Simulation summary

| compound | space group | system | theory | remark | mean density of states in a window of roughly ±0.4 eV centred on EF [states/eV per atom] |
|---|---|---|---|---|---|
| Pt4 Si3 Sr2 | C2, monoclinic | neutral Pt vacancy (4-fold site), 36-atom cell | DFT (r2SCAN) | doubtful: the cells may differ in a second way, such as a distortion that only some of them made, so their differences needn't come from the stated change | 0.439 |
| TaPd | P4/nmm | Ca substituting for Ta, 1 in 16 | DFT (PBEsol) | - | 0.502 |
| Bi1 Te2 Y3 | C2/m, monoclinic | La dopant on an Y site (site 2 of 2), 1 in 15 | hybrid DFT (HSE06) | - | 0.387 |
| Nb1 O3 Pb1 | Pm3̄m, cubic | neutral O vacancy, 40-atom cell | DFT (PBEsol) | - | 0.327 |